Computed values

At the WC level, a Ru_In center (site 1 of 2) in indium(III) antimonide-IV (Cmcm) (on 1 of 12 sublattice sites) (remark: doubtful: it includes the strain energy of another functional's geometry) shows a ΔE_sub of 1.52 eV.